compound, space group, functional, result
TiTa2Al2, No. 127, DFT-r2SCAN, dNN(Al–Al) 2.49 angstrom; shortest Ta–Al bond length 2.63 angstrom; shortest Ti–Al bond length 2.75 angstrom
SrMn2P4, No. 139, DFT-r2SCAN, maximum ρλ over the transport axes 88.9 ×10⁻¹⁶ Ω m²
Sc2Ni2Cu, P4/mbm, DFT-r2SCAN, cell volume per atom 15.4 Å3/atom
NH4CH2NS2, Pca21, r²SCAN+rVV10, E_above_hull 28 meV/atom; atomisation energy per atom 3.68 eV atom⁻¹; mass density 1.55 g/cm³
CaMg7Si8O24, No. 1, DFT-r2SCAN, shortest Si–O bond length 1.58 angstrom; shortest Mg–O bond length 2.01 angstrom; shortest Ca–O bond length 2.22 angstrom
NbS2I2, No. 2, r²SCAN+rVV10, DOS effective mass m*_DOS (holes) 3.4 mₑ; valence-band effective DOS at 300 K 1.6e+20 per cm³; ΔE(VB1–VB2) 0.51 eV
SrCaCu2, No. 38, DFT-r2SCAN, elastic constant C44 23.2 GPa; elastic constant C55 21.8 GPa; elastic constant C66 18.3 GPa
KNaAmNbO5, No. 129, DFT-r2SCAN, net spin moment 0.00 Bohr magnetons per atom
CuZnP2O7, No. 2, r²SCAN+U, formation energy per atom -2.10 eV atom⁻¹
Zr4CuP, No. 124, DFT-r2SCAN, intensity reflection coefficient at 450 nm 51 %; intensity reflection coefficient at 550 nm 59 %; intensity reflection coefficient at 633 nm 59 %; intensity reflection coefficient at 650 nm 59 %
NpO2(IO3)2, No. 14, r²SCAN+rVV10 shifted to the HSE06 gap, direct absorption edge (α = 1 μm⁻¹) 4.02 eV; calculated onset–gap separation (E_onset − E_gap) 0.61 eV; direct absorption edge (α = 10 μm⁻¹) 4.53 eV; α_dir(589 nm) 0.00 per μm; ideal solar conversion efficiency of a 0.5 micron thick PV cell without phonon-assisted absorption 0.1 %
BaCoBr4, No. 141, r²SCAN+U+rVV10, shortest Co–Br bond length 2.41 angstrom; shortest Ba–Br bond length 3.26 angstrom
YNi2Sn2, C2/m, DFT-r2SCAN, avg. Im ε_inter for λ from 800 to 2500 nm 24
Fr6ICl5, C2/m, r²SCAN+rVV10, I-site Vzz -1.08 ×10²¹ V/m²; EFG asymmetry parameter η at the I site 0.10; magnitude of the I quadrupole coupling constant 18.0 MHz; highest I NQR frequency 5.39 MHz
AgCoF4, No. 65, r²SCAN+U, electron effective mass 5.50 mₑ
LaMgSn, No. 139, DFT-r2SCAN, shear elastic modulus 35.0 GPa; tensile modulus 86.1 GPa; Poisson's coefficient ν 0.23; mass density 5.38 g/cm³; incompressibility K 52.9 GPa; elastic anisotropy index Aᵁ 0.56
La2CuSi3, No. 69, DFT-r2SCAN, elastic constant C44 69.0 GPa; elastic constant C55 78.5 GPa; elastic constant C66 68.4 GPa
CsNaGeF6, No. 57, DFT-HSE06, calculated band gap 8.48 eV
CsMnIO6, No. 149, DFT-r2SCAN, cell volume per atom 16.8 Å3/atom
Au5Ge2Sb2, No. 12, DFT-r2SCAN, shortest Au–Ge bond length 2.53 angstrom; shortest Au–Sb bond length 2.74 angstrom
FeGeOTe, No. 57, r²SCAN+rVV10, "largest local spin moment inside an integration sphere 3.23 μB; average spin splitting in the highest 1 eV of occupied states 0.064 eV; mean spin-splitting energy over the first 1 eV of the unoccupied bands 0.051 eV; altermagnetic stabilisation energy, min E_other − min EAM 0.8 meV per magnetic atom"
BaFe(CO3)2, No. 2, r²SCAN+U, me* (DOS) 17 mₑ; NC (300 K) 1.8e+21 per cm³; E(next same-spin CB) − E(lowest CB) 0.00 eV; effective mass (holes) 8.2 mₑ; DOS effective mass m*_DOS (holes) 9.0 mₑ; valence-band effective DOS at 300 K 6.8e+20 per cm³
TaV5C4, C2/m, DFT-r2SCAN, Ta-site Vzz -3.66 ×10²¹ V/m²; EFG asymmetry parameter η at the Ta site 0.80; magnitude of the Ta quadrupole coupling constant 280 MHz; highest Ta NQR frequency 55.9 MHz
Ba8ZnGa2, C2/m, DFT-r2SCAN, net spin moment 0.09 Bohr magnetons per atom
Y2CrIr3, R-3m, DFT-r2SCAN, Y-site Vzz 1.68 ×10²¹ V/m²; EFG asymmetry parameter η at the Y site 0.00; Cr-site Vzz -3.17 ×10²¹ V/m²; EFG asymmetry parameter η at the Cr site 0.00; magnitude of the Cr quadrupole coupling constant 11.5 MHz; highest Cr NQR frequency 5.76 MHz
Nb2PdCu, No. 123, DFT-r2SCAN, Nb-site Vzz -1.20 ×10²¹ V/m²; EFG asymmetry parameter η at the Nb site 0.89; magnitude of the Nb quadrupole coupling constant 9.32 MHz; highest Nb NQR frequency 1.45 MHz; Pd-site Vzz -4.33 ×10²¹ V/m²; EFG asymmetry parameter η at the Pd site 0.00
C10H8CoN2O6V2, No. 2, r²SCAN+rVV10, pressure coefficient of the band gap dE_g/dP -28.6 meV/GPa; calculated volumetric deformation potential of the energy gap 0.58 eV; calculated derivative of the smallest direct gap with respect to ln V 0.09 eV; d(log moment)/d(log volume) 0.01; incompressibility K 20.4 GPa
Sc2Fe2Si2C, C2/m, DFT-r2SCAN, g(EF) 0.36 per eV per atom
Sr3Cu2Au4, No. 12, DFT-r2SCAN, bulk elastic modulus 58 GPa
NaPtF6, No. 148, DFT-r2SCAN, avg. Im ε_inter for λ from 800 to 2500 nm 0.10
BaCa3Se4, No. 123, r²SCAN+rVV10, calculated min. direct gap 2.31 eV
Zr2Pt2In, No. 136, DFT-r2SCAN, Zr 4d PDOS per atom integrated over occupied states 3.0; centre of gravity of the occupied Zr 4d states with respect to the Fermi energy -2.67 eV; Pt 5d PDOS per atom integrated over occupied states 8.9; centre of gravity of the occupied Pt 5d states with respect to the Fermi energy -3.89 eV; In 5s PDOS per atom integrated over occupied states 1.2; centre of gravity of the occupied In 5s states with respect to the Fermi energy -6.03 eV